Simulation summary

| Formula | Space group | System | Method | Result |
|---|---|---|---|---|
| FeCo$_4$Ni$_8$ | C2/m, #12 | pressurized to 4 GPa | DFT-PBEsol | calculated band gap 0.00 eV |
| C4H5Br3O3 | P-1 | at 6 GPa | r2SCAN+D3(BJ)-ATM+SOC | volume 10.8 Å³ per atom |
| FeNi$_2$B | Pnma, #62 | - | SOGGA | density of states within about 0.4 eV of the Fermi level 0.790 states/eV per atom; spin polarisation near the Fermi level -48.86 %; largest spin moment on one atom 2.301 μB |
| Ba$_3$Ta$_2$CrO$_9$ | P-3m1, #164 | - | DFT-r2SCAN | energy of formation -3.13 eV per atom |